Calculated properties

crystal; symmetry; case; theory; result
germanium; -; Coᵢ, at the measured lattice, charge +1, spin 1, about Td symmetry, nucleus: Ge with 4 Ge at 2.45 to 2.49 Å and 1 Co at 2.53 Å, 2.53 Å from the atom with the most spin, mean of 4 alike; HSE06; "site spin magnetisation (Voronoi-cell integration) 0.018 electrons; s contribution to the site's PAW-sphere spin magnetisation 0.001 electrons; p-orbital spin population in the atom's PAW sphere 0.014 electrons; atomic d spin population ρd (PAW sphere) -0.003 electrons"
4H-silicon carbide; -; Sc(Si)-Cᵢ complex, 4H polytype, charge 0, spin 1/2, on the quasi-cubic site of Si, about Cs symmetry, nucleus: Si with 4 C at 1.75 to 1.86 Å, 2.82 Å from the atom with the most spin; r²SCAN on HSE06 geometries; site spin magnetisation (Voronoi-cell integration) 0.056 electrons
monoclinic hafnium dioxide; P2₁/c; C(O)-Liᵢ complex, charge 0, spin 1/2, on the O site with 4 Hf at a mean 2.20 Å, about C1 symmetry, nucleus: Hf with 6 O at 2.03 to 2.25 Å and 1 C at 2.31 Å, 2.31 Å from the atom with the most spin; HSE06; "site spin magnetisation (Voronoi-cell integration) 0.096 electrons; s contribution to the site's PAW-sphere spin magnetisation 0.003 electrons; p-orbital spin population in the atom's PAW sphere 0.010 electrons; atomic d spin population ρd (PAW sphere) 0.074 electrons"
m-zirconium oxide; -; Ta(Zr)-Y(Zr) complex, charge -1, spin 1/2, about C1 symmetry, nucleus: Zr with 7 O at 2.01 to 2.31 Å, 3.93 Å from the atom with the most spin; PBEsol on HSE06 geometries; site spin magnetisation (Voronoi-cell integration) 0.043 electrons